MoO2Br2* on Br-precovered Mo(321), 6.3 Br nm⁻², surface cell area 1.11 nm²
functional: r2SCAN+rVV10//rev-vdW-DF2
remark: the same calculation in rev-vdW-DF2 missed its lab check on clean surfaces; the layer rearranges into a higher form than its reference, and a lower one may exist; an adsorbed state may be short-lived; it may split as it lands
ΔE_ads relative to the clean surface (positive = weaker adsorption): 3.01 eV

HCO adsorbed on Rh(111) already carrying 3.0 PF3 adsorbates per square nanometre, surface cell area 1.01 nm²
functional: RPBE//rev-vdW-DF2
remark: the same calculation in rev-vdW-DF2 missed its lab check on clean surfaces; an adsorbed state may be short-lived
ΔE_ads relative to the clean surface (positive = weaker adsorption): 0.09 eV

Ir(cod)Cp adsorbed on Ir(111) precovered with 5.6 NH per nm², 1.61 nm² cell, cod: 1,5-cyclooctadiene
functional: rev-vdW-DF2
remark: this method missed its lab check on clean surfaces; the layer has a lower arrangement that the search missed; the search may have missed a lower arrangement of the layer; it binds differently on the clean surface
ΔE_ads relative to the clean surface (positive = weaker adsorption): 0.19 eV

SiCl4 surface species on the mixed Co–Si termination of CoSi(100) with cyclopentadienyl (Cp) preadsorbed at an areal density of 1.9 nm⁻², surface cell area 1.56 nm²
functional: optB88-vdW//rev-vdW-DF2
remark: the same calculation in rev-vdW-DF2 missed its lab check on clean surfaces; the clean surface's cell may differ in width
ΔE_ads relative to the clean surface (positive = weaker adsorption): -0.12 eV

CH2OH adsorbed on Ru(10-15) precovered with 1.8 acac per nm², 1.69 nm² cell, acac: acetylacetonate
functional: rev-vdW-DF2
remark: this method missed its lab check on clean surfaces; the clean surface's cell may differ in width
ΔE_ads relative to the clean surface (positive = weaker adsorption): -0.18 eV

TiBr4 adsorbed on the CH3-precovered, Si-terminated C54-TiSi2(111) surface (8.8 CH3/nm²), surface cell area 1.36 nm²
functional: rev-vdW-DF2
remark: this method missed its lab check on clean surfaces; the surface itself rearranges; an adsorbed state may be short-lived; may include a further rebuilding of the surface; it binds differently on the clean surface
ΔE_ads relative to the clean surface (positive = weaker adsorption): 0.47 eV

AlCl3 on Al-terminated theta-phase CuAl2(001) with a preadsorbed iodine density of 6.8 × 10¹⁴ atoms/cm², surface cell area 1.46 nm²
functional: optB88-vdW//rev-vdW-DF2
remark: the same calculation in rev-vdW-DF2 missed its lab check on clean surfaces; the surface itself rearranges; it binds differently on the clean surface
ΔE_ads relative to the clean surface (positive = weaker adsorption): 1.12 eV

SiH2Cl2* on Mo3Si(110) (Si-terminated) with 17.7 Mo per nm² pre-adsorbed, surface cell area 1.35 nm²
functional: RPBE//rev-vdW-DF2
remark: the same calculation in rev-vdW-DF2 missed its lab check on clean surfaces; an adsorbed state may be short-lived; it may split as it lands; it binds differently on the clean surface
ΔE_ads relative to the clean surface (positive = weaker adsorption): 0.55 eV

Si3H8 adsorbed on Si-terminated tetragonal MoSi2(112) precovered with 3.6 (Cp) per nm², surface cell area 1.65 nm²
functional: rev-vdW-DF2
remark: this method missed its lab check on clean surfaces; the search may have missed a lower arrangement of the layer; the clean surface's cell may differ in width
ΔE_ads relative to the clean surface (positive = weaker adsorption): 0.13 eV

Ni(iPr-amd)2 adsorbed on Al/Ni-terminated NiAl(110) precovered with 21.9 Ni per nm², 1.64 nm² cell, iPr-amd: N,N'-diisopropylacetamidinate
functional: optB88-vdW//rev-vdW-DF2
remark: the same calculation in rev-vdW-DF2 missed its lab check on clean surfaces; it binds differently on the clean surface
ΔE_ads relative to the clean surface (positive = weaker adsorption): -2.44 eV

Si2Cl6/CoSi2(111) (Si-terminated) with 3.4 Cp/nm² preadsorbed, surface cell area 1.49 nm²
functional: rev-vdW-DF2
remark: this method missed its lab check on clean surfaces; the search may have missed a lower arrangement of the layer; the clean surface's cell may differ in width
ΔE_ads relative to the clean surface (positive = weaker adsorption): -0.06 eV

SiH3N(CH3)2 on CH3-covered, Si-terminated TaSi2(10-12) (CH3 coverage 7.9 nm⁻²), surface cell area 1.53 nm²
functional: optB88-vdW//rev-vdW-DF2
remark: the same calculation in rev-vdW-DF2 missed its lab check on clean surfaces; the surface itself rearranges; an adsorbed state may be short-lived; it may split as it lands; the layer has a lower arrangement that the search missed; it binds differently on the clean surface
ΔE_ads relative to the clean surface (positive = weaker adsorption): 0.85 eV

AlH(CH3) adsorbed on Al/Rh-terminated RhAl(110) precovered with 15.8 Al per nm², 1.01 nm² cell
functional: RPBE//rev-vdW-DF2
remark: the same calculation in rev-vdW-DF2 missed its lab check on clean surfaces; the surface itself rearranges; an adsorbed state may be short-lived; a bond is so stretched that an adsorbate may be little more than its pieces; the clean surface was searched harder than the layer
ΔE_ads relative to the clean surface (positive = weaker adsorption): 1.42 eV

Si2H6* on NbSi2(10-12) (Si-terminated) with 16.3 F per nm² pre-adsorbed, surface cell area 1.53 nm²
functional: rev-vdW-DF2
remark: this method missed its lab check on clean surfaces; the surface itself rearranges; it may split as it lands; an adsorbed state may be short-lived; the layer has a lower arrangement that the search missed; may include a further rebuilding of the surface; it binds differently on the clean surface
ΔE_ads relative to the clean surface (positive = weaker adsorption): 0.66 eV

AlCl3 coadsorbed with a pre-existing acetylacetonate adlayer (2.5 acac per nm²) on an Al/Sc-terminated Al3Sc(111) slab, 2.03 nm² cell, acac: acetylacetonate
functional: optB88-vdW//rev-vdW-DF2
remark: the same calculation in rev-vdW-DF2 missed its lab check on clean surfaces; the layer rearranges into a higher form than its reference, and a lower one may exist; the clean surface's cell may differ in width
ΔE_ads relative to the clean surface (positive = weaker adsorption): -0.21 eV